Calculated properties

interstitial O in amorphous InGaZnO4 (cooled at 270 K/ps), at a site where it rests at charge 0 as a peroxide ion, with O bonded to Zn at 2.00 Å, In at 2.09 Å, and O bonded to In at 2.12 Å, Zn at 2.27 Å, Zn at 2.32 Å
functional: DD-PBE0
remark: a learned potential made the glass; not checked against measurements, and a related check on crystals missed; one site in one model; includes a lasting rearrangement of the glass
E_c − ε(2-/0): 1.70 eV
ε(2-/0) − E_v: 1.53 eV